Q: What does r²SCAN give for Ir6FeMn3 [Pmma]?
A: The V/N is 13.7 Å³/atom.

Q: What does r2SCAN+U give for CrPdF6 [P-1]?
A: The ΔEf is -2.23 eV per atom.

Q: What does r²SCAN give for NiAcF7 [P2_1]?
A: The energy cost of F2 loss is 1.22 eV per molecule and the mass loss as F2 in the first decomposition step is 4.5 %.

Q: What does HSEsol give for ZnGeN2 [I-42d]?
A: The magnetic moment per atom is 0.00 μ_B/atom.